We ran LDA on r2SCAN+rVV10 geometries on a free-standing cubic (P-43m) HfO2(111) slab with 5 cation layers (at +1.5% biaxial strain, bare, held to its symmetry) (remark: not checked against measurements) and found that its energy of the corresponding bulk at the same strain with respect to unstrained monoclinic (P21/c) bulk is 153.8 meV per cation. We ran HSE06 on r2SCAN+rVV10 geometries on a substrate-free ZrO2 film 8 cation layers thick, cut parallel to the (100) plane of the tetragonal P42/nmc crystal (indexing cell 3.6 × 3.6 × 5.2 Å, biaxial strain: -1.5%, adsorbates: none) (remark: not checked against measurements) and found that its energy of the corresponding bulk at the same strain with respect to unstrained monoclinic (P21/c) bulk is 106.4 meV per cation. When a substrate-free Hf0.5Zr0.5O2 film 6 cation layers thick, cut parallel to the (001) plane of the tetragonal P42/nmc crystal (indexed on a 3.6 × 3.6 × 5.2 Å cell, Hf and Zr in alternate planes, at +1.5% biaxial strain, bare, held to its symmetry) is calculated with LDA on r2SCAN+rVV10 geometries (remark: not checked against measurements), the energy of the corresponding bulk at the same strain with respect to unstrained monoclinic (P21/c) bulk is 142.4 meV per cation.